crystal, space group, case, functional, result, expt.
Li2Ag5Cd5, C2/m, -, r2SCAN+rVV10, mass per unit volume 8.67 g/cm3; decomposition energy (negative if stable) 22 meV/atom; cohesive energy per atom 2.27 eV/atom; N(EF) 0.26 per eV per atom, -
La3Ni6Zn5, Immm, -, r2SCAN+rVV10, mass per unit volume 7.83 g/cm3; decomposition energy (negative if stable) 36 meV/atom; cohesive energy per atom 3.94 eV/atom; N(EF) 0.58 per eV per atom, -
ScAsTe, Pnma, -, optB86b-vdW, mass per unit volume 6.19 g/cm3; decomposition energy (negative if stable) -23 meV/atom, -
HfZr2C3, P-3m1, -, DFT-LDA, mass per unit volume 8.92 g/cm3; decomposition energy (negative if stable) 1 meV/atom; N(EF) 0.14 per eV per atom, -
BaSrYWO6, P-1, -, r2SCAN+rVV10, mass per unit volume 6.90 g/cm3; decomposition energy (negative if stable) 55 meV/atom; cohesive energy per atom 6.56 eV/atom, -
Mg4HgSe5, I-4m2, -, r2SCAN+rVV10, mass per unit volume 4.33 g/cm3; decomposition energy (negative if stable) 27 meV/atom; cohesive energy per atom 3.35 eV/atom, -
LaNiSi, I41md, no spin, r²SCAN, mass per unit volume 6.12 g/cm3; cohesive energy per atom 5.15 eV/atom; N(EF) 0.799 per eV per atom, -
GeNbTe6, Pm, -, r2SCAN+rVV10, mass per unit volume 6.77 g/cm3; decomposition energy (negative if stable) 119 meV/atom; cohesive energy per atom 3.37 eV/atom; N(EF) 0.33 per eV per atom, -
CuZn2GaS4, I-42m, -, r²SCAN, mass per unit volume 4.27 g/cm3; decomposition energy (negative if stable) 3 meV/atom; cohesive energy per atom 3.52 eV/atom, -
K3Pt7B2, R-3m, -, r²SCAN, mass per unit volume 12.05 g/cm3; decomposition energy (negative if stable) 3 meV/atom; cohesive energy per atom 4.91 eV/atom; N(EF) 0.36 per eV per atom, -
GaAl2P3, Pmn21, -, r²SCAN, mass per unit volume 2.93 g/cm3; decomposition energy (negative if stable) 2 meV/atom; cohesive energy per atom 4.03 eV/atom, -
Tb3Ni2B2N3, I4/mmm, -, r²SCAN, mass per unit volume 8.99 g/cm3; decomposition energy (negative if stable) -5 meV/atom; N(EF) 0.27 per eV per atom, -
AgBiO3, R-3, -, r²SCAN, mass per unit volume 8.23 g/cm3; cohesive energy per atom 3.40 eV/atom; N(EF) 0.153 per eV per atom, "density = 8.18 g/cm³ (ilmenite-type, 296 K, from unit cell, neutron powder diffraction)"
NiAl7W12O48, P1, -, r²SCAN, mass per unit volume 5.10 g/cm3; decomposition energy (negative if stable) 33 meV/atom; cohesive energy per atom 6.34 eV/atom, -
Cs2Pd3S4, Fmmm, -, r2SCAN+rVV10, mass per unit volume 5.08 g/cm3; decomposition energy (negative if stable) -81 meV/atom; cohesive energy per atom 3.92 eV/atom, Cs2Pd3S4 (C2/m): density = 5.07 g/cm³ (X-ray)
YZr3Ir2, Pmc21, -, r²SCAN, mass per unit volume 9.67 g/cm3; decomposition energy (negative if stable) 19 meV/atom; cohesive energy per atom 6.68 eV/atom; N(EF) 0.85 per eV per atom, -
Ni3Ge2O5(OH)4, P31m, -, r2SCAN+U+rVV10, mass per unit volume 4.25 g/cm3; decomposition energy (negative if stable) 11 meV/atom, -
Pd4Au3, R-3m, -, r²SCAN, mass per unit volume 14.99 g/cm3; decomposition energy (negative if stable) 82 meV/atom; cohesive energy per atom 3.82 eV/atom; N(EF) 0.90 per eV per atom, -
PtHf12Sn3O32, C2, -, r²SCAN, mass per unit volume 9.16 g/cm3; decomposition energy (negative if stable) 44 meV/atom; cohesive energy per atom 7.00 eV/atom, -
cubic Na2S, -, -, r²SCAN, mass per unit volume 1.89 g/cm3; decomposition energy (negative if stable) -608 meV/atom; cohesive energy per atom 2.98 eV/atom, "density = 1.9 g/cm³, cohesive energy = 204.7 kcal/mol (experimental atomization energy per formula unit)"
W64O, I-4m2, NSP calculation, r²SCAN, mass per unit volume 19.04 g/cm3; cohesive energy per atom 7.88 eV/atom; N(EF) 0.359 per eV per atom, -
Zr5Se8, Cm, -, r²SCAN, mass per unit volume 5.72 g/cm3; decomposition energy (negative if stable) 79 meV/atom; cohesive energy per atom 5.25 eV/atom; N(EF) 0.46 per eV per atom, -
Pb2SiO6, Ibam, -, r²SCAN, mass per unit volume 5.94 g/cm3; cohesive energy per atom 4.46 eV/atom, -
Ba16FeSc7Mo8O48, I4/mmm, -, r2SCANh, mass per unit volume 6.26 g/cm3; decomposition energy (negative if stable) 0 meV/atom, -
FeGaO4, P21/c, -, r²SCAN, mass per unit volume 5.56 g/cm3; decomposition energy (negative if stable) 90 meV/atom; cohesive energy per atom 4.64 eV/atom, -
Ca2MgSi2O7, P-421m, -, r²SCAN, mass per unit volume 2.97 g/cm3; decomposition energy (negative if stable) 21 meV/atom; cohesive energy per atom 6.13 eV/atom, "density = 2.944 g/cm³ (akermanite, X-ray)"
MnFe14Ga, Cmmm, -, r²SCAN, mass per unit volume 7.87 g/cm3; decomposition energy (negative if stable) 37 meV/atom; cohesive energy per atom 4.46 eV/atom; N(EF) 0.71 per eV per atom, -
YSc2O4, Cmmm, -, r2SCAN+rVV10, mass per unit volume 4.45 g/cm3; decomposition energy (negative if stable) 344 meV/atom; cohesive energy per atom 6.84 eV/atom; N(EF) 0.23 per eV per atom, -
Ca6Co6IBr2, P-6m2, -, r²SCAN, mass per unit volume 4.27 g/cm3; decomposition energy (negative if stable) 36 meV/atom; cohesive energy per atom 3.60 eV/atom; N(EF) 0.29 per eV per atom, -
Cu32Cd15PdO64, P1, -, r2SCAN+U, mass per unit volume 6.76 g/cm3; decomposition energy (negative if stable) 20 meV/atom; N(EF) 0.06 per eV per atom, -
Ca2PO3N, Pnma, -, r²SCAN, mass per unit volume 3.34 g/cm3; decomposition energy (negative if stable) -12 meV/atom; cohesive energy per atom 5.62 eV/atom, -
ilmenite-type TiSnO3, -, -, r2SCAN+rVV10, mass per unit volume 4.68 g/cm3; decomposition energy (negative if stable) 24 meV/atom; cohesive energy per atom 5.95 eV/atom, -